Computed values

When Si on Hf's site near the interface of monoclinic HfO2(001) on amorphous SiO2 (0.4 Å into monoclinic HfO₂ from interface 2, site bonded to 7 O) is calculated with r2SCAN (remark: one site in one model; includes a wider rearrangement of the stack; not converged with the cell's size; the same calculation in HSE06 missed its lab check), the transition level above valence band of monoclinic HfO2 (0/-2) is 4.53 eV.